1. N(CH3)2 on O-precovered Mo(110) (10.7 O/nm²), 1.12 nm² cell: optB88-vdW//rev-vdW-DF2 (remark: the same calculation in rev-vdW-DF2 missed its lab check on clean surfaces; the layer has a lower arrangement that the search missed) formation energy E_f with respect to gaseous CH4, NH3 and H2 0.57 eV, adsorption energy relative to that on the clean surface (positive = destabilized) 0.09 eV
2. CH3C(CH2)CH2 on Ru(10-15): optB88-vdW//rev-vdW-DF2 (remark: the same calculation in rev-vdW-DF2 missed its lab check) formation energy relative to CH4(g) and H2(g) 1.57 eV
3. one F atom replacing one O atom in a-InGaZnO4 cooled at a rate of 270 K ps⁻¹, at an O site originally bonded to Ga at 1.84 Å, Zn at 2.05 Å, In at 2.14 Å, Zn at 2.18 Å, Fermi level at the conduction band minimum, against ½F2 and ½O2: r2SCAN meta-GGA (remark: a learned potential made the glass; not checked against measurements; one site in one model) E^f (q = +1) -0.61 eV
4. Ir adatom on F-precovered Ir(211) (5.5 F/nm²), 1.09 nm² cell: r²SCAN+rVV10//rev-vdW-DF2 (remark: the same calculation in rev-vdW-DF2 missed its lab check on clean surfaces; an adsorbed state may be short-lived) E_f vs. bulk Ir 0.84 eV, adsorption energy relative to that on the clean surface (positive = destabilized) 0.33 eV
5. HCO adsorbed on Rh(111) with a precoverage of 4.0 CHC nm⁻², 1.01 nm² cell: r²SCAN+rVV10//rev-vdW-DF2 (remark: the same calculation in rev-vdW-DF2 missed its lab check on clean surfaces; the surface itself rearranges; the layer rearranges into a lower form than its reference; the slab's lower magnetic state isn't used) formation energy E_f with respect to gaseous CH4, H2O and H2 1.42 eV
6. Cl_O in amorphous In-Ga-Zn-O (In:Ga:Zn = 2:1:2), mean over sites, Fermi level at the conduction band minimum, against ½Cl2 and ½O2: HSE06 (relaxed in HSE06) (remark: a learned potential made the glass; not checked against measurements) E^f (q = +1) 2.01 eV